Computed values

According to LDA, CCl4OSc4 in P2/m, monoclinic has a theoretical bandgap energy of 0.0 eV. At the r²SCAN level, a sheet of HfTe2 in P-3m1 (5 layers) shows a DOS within ~0.2 eV of EF of 0.226 states/eV per atom. At the PBE level, the Mn2SiV(110) surface in Fm-3m, cubic (film thickness 4.0 Å) (remark: doubtful: it includes the strain energy of another functional's geometry) shows a surface energy σ of 2.5 J m-2. At the PBEsol+D3(BJ) level, the (0001) surface of hcp Cd in P63/mmc (13.2 Å film) (remark: doubtful: it includes the strain energy of another functional's geometry) shows a surface energy σ of 0.7 J m-2. Experimentally, Cd (phase not stated) has a mean surface energy of 0.67 J/m² (573 K).